DFT results

| crystal | symmetry | system | theory | remark | result |
|---|---|---|---|---|---|
| CpMo(CO)2(allyl) + GeH₄ → CpMo(CO)2H + GeH₃CH₂CHCH₂ exchange in the gas phase | - | - | r2SCAN-D4//ωB97X-D3(BJ) | not checked against measurements | enthalpy of reaction at 298 K 166.3 kJ mol⁻¹ |
| amorphous In-Ga oxide (In:Ga = 1:1) | - | O atom (bonded to 2 In and 2 Ga; to 2 In and 1 Ga without the defect; 3.85 Å from the defect) at interstitial H (charge -1; as H on metal; nearest metals Ga at 1.8 Å, In at 1.9 Å, In at 3.0 Å, In at 3.6 Å and In at 3.7 Å) | r2SCAN meta-GGA | such values missed their lab check; a learned potential made the glass; usually not the lowest form at this charge; includes a lasting rearrangement of the glass | C_Q(¹⁷O) -1.23 MHz; electric field gradient asymmetry parameter 0.26 |
| Ge(OH)₂F-GeH₃ + F⁻ reaction in water (Ge-Ge cleavage, Ge cluster model) | - | plus 3 explicit H2O, etchant conc. 1 M, proceeding associatively on a path other than the lowest found | PBE0-D3(BJ)/SMD//B3LYP-D4 | this method missed its lab check; ωB97M-V's barriers for Ge and SiGe are far above those from measured etch rates | maximum Gibbs energy rise from the reactants or any minimum to a later transition state at 25 °C 137.5 kJ mol⁻¹ |
| SiO₂(101) (α-cristobalite, 4.9 single silanols/nm²) | - | band of the bend of OH bonded to Si (mixed with the Si-O stretch of OH bonded to Si; motion of the slab's own bonds; the 3rd highest in wavenumber of 3 such; one mode per cell) at the reacting site after the step O-H* + HfCp(NMe2)3 → O-Hf(C5H5)(NMe2)2* + HNMe2, cell covering 1.6 square nanometres | r2SCAN+rVV10 | not checked against measurements; the product may have lower forms | absolute IR intensity A per cell (E-field perpendicular to the surface) 1.7 km/mol |
| In-Ga-O in the amorphous phase (In:Ga at. ratio 2:1) | - | In atom (bonded to 5 O at 2.06 to 2.24 Å) (the higher in coupling of 2 such), non-defective cell, melt-quench realization 4 | r2SCAN with semicore states | such values missed their lab check, which had only other elements; a learned potential made the glass | ¹¹⁵In quadrupolar coupling constant C_Q 354 MHz |
| HfN | Fm-3m | Ga migration by the vacancy mechanism, on Hf's site, paired with a vacancy of Hf | r2SCAN meta-GGA | - | Bader charge of Ga in the lowest-energy configuration 1.63 e; μ(Ga) in the lowest-energy state 0 μB; defect relaxation volume in the ground state -5.3 Å^3; shortest Ga–N interatomic distance in the most stable configuration 2.04 angstrom |
| HI adsorbed on Al-terminated θ-CuAl2(001) precovered with 6.8 I per nm² | - | 1.46 nm² cell | rev-vdW-DF2 | - | net Bader charge of the adsorbate -0.03 e; work function shift upon adsorption 0.12 eV; maximum harmonic vibrational wavenumber of the adsorbate 2072 cm-1 |
| SrO-terminated, hydroxylated and reconstructed tetragonal SrTiO₃(001) surface with two-Sr-bridging OH and lattice OH, after exchanging 1.7 OH per nm² for F | - | reaction OH(surface) + HF(g) → F(surface) + H2O(g), simulation cell with a 1.21 nm² cross-section parallel to the surface | RPA@PBEsol//r2SCAN+rVV10 | not checked against measurements | cumulative average reaction energy up to this coverage, starting from zero -0.77 eV |